DFT results

formula  case  functional  remark  defect formation energy, E$_{F}$ set by the metal electrode, μ from the total energy of the H$_{2}$ molecule [eV]
interstitial H in a TiN(001)/m-HfO$_{2}$(010)/TiN(001) stack  host: monoclinic HfO$_{2}$, distance from electrode surface plane: 10.4 Å at interface 2, defects per unit area: 9.4×10¹³ cm⁻²  HSE06  one site in one model; only one void was searched; not checked against measurements  0.80